Calculated properties

MACE-MPA-0 (machine-learned potential) run on PdNi2Ge2Si in P4mm finished: K0 = 118 GPa